Simulation summary

rhombohedral Mg2Zn3STe4 (space group #160), biaxial ε_∥ = +0.5%, (11-20) plane | PBEsol (remark: without LO-TO splitting) | highest optical phonon frequency at Γ: 352 cm⁻¹
KTlPb2Cl6 (space group R3), +3% biaxial strain in the (10-10) plane, other dimensions held | r²SCAN (remark: without LO-TO splitting) | highest optical phonon frequency at Γ: 225 cm⁻¹
orthorhombic Sr4SnAs (space group #63) | r²SCAN (remark: without LO-TO splitting) | highest optical phonon frequency at Γ: 162 cm⁻¹
Rb2NaCaF6 (space group Fm-3m), at 6 GPa | vdW-DF2 (remark: without LO-TO splitting) | highest optical phonon frequency at Γ: 483 cm⁻¹
rhombohedral Pb2HfNbO6 (space group #160) | PBEsol (remark: without LO-TO splitting) | highest optical phonon frequency at Γ: 780 cm⁻¹
orthorhombic Ge3Si3C2 (space group #25), 4.5 GPa | PBEsol (remark: without LO-TO splitting) | highest optical phonon frequency at Γ: 636 cm⁻¹
trigonal Hg2Zn2S3Se (space group #156) | PBEsol (remark: without LO-TO splitting) | highest optical phonon frequency at Γ: 327 cm⁻¹
cubic Ba2P (space group #225) | LDA (remark: without LO-TO splitting) | highest optical phonon frequency at Γ: 196 cm⁻¹